monoclinic Hf$_{3}$Cu$_{2}$Ga$_{4}$ in No. 12; r²SCAN; interband ε$_{2}$ at 0.5 eV 39; interband ε$_{2}$ at 0.75 eV 28; interband ε$_{2}$ at 1 eV 25; interband ε$_{2}$ at 1.25 eV 22; interband ε$_{2}$ at 1.5 eV 22; interband ε$_{2}$ at 2 eV 18
hexagonal LaRhTl in No. 189; r²SCAN; interband ε$_{2}$ at 3 eV 11; interband ε$_{2}$ at 5 eV 7.3
SrPd4BiAs2 in P4/mmm; r²SCAN; interband ε$_{2}$ at 3 eV 9.1; interband ε$_{2}$ at 5 eV 7.1
Nb2RhSi2 in C2/m; r²SCAN; interband ε$_{2}$ at 3 eV 16; interband ε$_{2}$ at 5 eV 10
orthorhombic Sc$_{6}$Ni$_{2}$Ge in No. 71; r²SCAN; interband ε$_{2}$ at 0.5 eV 69; interband ε$_{2}$ at 0.75 eV 46; interband ε$_{2}$ at 1 eV 36; interband ε$_{2}$ at 1.25 eV 29; interband ε$_{2}$ at 1.5 eV 23; interband ε$_{2}$ at 2 eV 18
orthorhombic Pt$_{3}$Sn$_{2}$Sb in No. 63; r²SCAN; interband ε$_{2}$ at 3 eV 8.0; interband ε$_{2}$ at 5 eV 9.0
Au6Zn5Ga in Cmmm; r²SCAN; interband ε$_{2}$ at 3 eV 9.7; interband ε$_{2}$ at 5 eV 3.2
rhombohedral Y$_{8}$As$_{3}$PSe$_{3}$ in No. 166; r2SCAN+rVV10; interband ε$_{2}$ at 3 eV 6.7; interband ε$_{2}$ at 5 eV 7.7